Computed values

| Crystal | System | Functional | Remark | net areal density of Mo atoms added per cycle at 200 °C [atoms/nm²] | net areal density of Mo atoms added per cycle at 300 °C [atoms/nm²] | net areal density of Mo atoms added per cycle at 400 °C [atoms/nm²] |
|---|---|---|---|---|---|---|
| Mo deposition on an Mo(110) substrate by thermal ALD with sequential exposures to MoOCl3 and then HCHO | doses: 10 Pa for 2 s then 100 Pa for 10 s, with 5 s purges | a mean-field microkinetic model on r2SCAN+rVV10//rev-vdW-DF2 (worse than guessing on published processes) | this model missed its lab check; saturation is unsure, as dense layers rebuild the surface; no growth of Mo, with solid MoO2 favoured; that may be false, as this functional puts deposition too far uphill | 0.00 | 0.00 | 0.00 |